When GeSe [R-3m] is calculated with r2SCAN+rVV10, the formation energy is -0.24 eV/atom. Measurements on GeSe (Pnma) find a formation enthalpy of -50.3 kJ/mol, or -0.26066 eV/atom (298.15 K).
When the (331) surface of Cu6CrO8 [Fm-3m] is calculated with r²SCAN (remark: may be polar), the surface energy is 0.97 J/m2.
We ran r2SCAN+U on Cs2Cu3NiF10 [P-1] and found that its density is 4.78 g/cm³ and its energy above competing phases is 0 meV/atom.
When AuCu3-type Sn3Y is calculated with r²SCAN, the volume is 25.9 Å³/atom.
We ran r²SCAN on a (310)-oriented surface of Al9Co3Y2 [Cmcm] (treated as non-magnetic) and found that its surface energy is 1.70 J/m2.
We ran r²SCAN on Al8Cu4Y [I4/mmm] and found that its formation energy is -0.34 eV/atom.
When F6InLiTl2 [Fm-3m] is calculated with HSE06, the calculated least direct gap is 5.14 eV and the calculated band gap with spin-orbit coupling is 4.98 eV.
When F6SiSr [R-3m] is calculated with r2SCAN+rVV10, the shear modulus is 37 GPa and the Young's modulus is 95 GPa.
We ran G₀W₀@HSE06 on BaO9SeW2 [P21] and found that its least direct gap by G0W0 from HSE06 is 6.22 eV and its excess of the least direct gap over the band gap by G0W0 from HSE06 is 0.05 eV.
When LiPrSb [P4/nmm] is calculated with ab initio molecular dynamics (r2SCAN, at a learned potential's melting point), the volume of the crystal at the calculated melting point, by ab initio dynamics is 28.13 Å³ per atom.
We ran r2SCAN+rVV10 on Cl8SnSr3 [Pm] and found that its volume is 25.3 Å³/atom.
We ran r²SCAN on ReTc3 [P63/mmc] and found that its calculated band gap is 0.00 eV.